DFT results

The Te_Si–O_i complex in diamond cubic Si (space group Fd-3m, #227) (charge +1, Cs symmetry, local vibrational mode: the highest of 2, an asymmetric Si-O-Si stretch) was studied in r2SCAN, where its wave number within the harmonic approximation equals 1134 cm⁻¹, its harmonic wavenumber for a supercell of 64 lattice sites with single-k-point sampling equals 1129 cm⁻¹ and its harmonic frequency ω with the defect oxygen atom labeled as ¹⁸O instead of ¹⁶O equals 1083 cm⁻¹.